Simulation summary

A Zn atom (bonded to 4 O and 1 H; to 5 O without the defect; 1.92 Å from the defect) at an O vacancy holding one H (charge +1; as H on metal; the missing O was bonded to 3 In and 1 Zn; nearest metals In at 2.0 Å, Zn at 2.0 Å, In at 2.3 Å, In at 2.4 Å and Ga at 3.2 Å) in amorphous indium gallium zinc oxide with an atomic ratio of In:Ga:Zn = 2:1:1 was studied in HSE06 on r2SCAN geometries (remark: such values missed their lab check; a learned potential made the glass), where its ⁶⁷Zn quadrupolar coupling constant C_Q equals 35.1 MHz.